Computed values

According to SCAN, ordered Hf0.25Ti0.75O2 [C222, orthorhombic] (+2.25% strain applied along the [100] axis) has an electron effective mass m* of 0.72 m_0. According to GGA-PBEsol, Al2ScGa3N6 [P31m, trigonal] (+1% isotropic strain within the (0001) plane) has an electron effective mass m* of 0.23 m_0. According to GGA-PBEsol, Pb2ZrGeO6 [Amm2] has an electron effective mass m* of 0.59 m_0. At the GGA-PBEsol level, tin disulfide [Fd-3m, cubic] shows an electron effective mass m* of 0.40 m_0. At the revPBE+D3(BJ) level, ordered Si2.5Ge0.5N4 [Cc, monoclinic] (-1.6% strain applied along the [100] axis) shows an electron effective mass m* of 0.59 m_0. According to GGA-PBE, ordered CdSe0.2Te0.8 [I-4, tetragonal] has an electron effective mass m* of 0.05 m_0. According to GGA-PBEsol, AlGa2N3 [P3m1, trigonal] (-3% strain applied along the [11-20] axis) has an electron effective mass m* of 0.23 m_0. According to GGA-PBE, ordered Sc0.5Al0.5N [P3m1, trigonal] (under 10 GPa) has an electron effective mass m* of 0.52 m_0.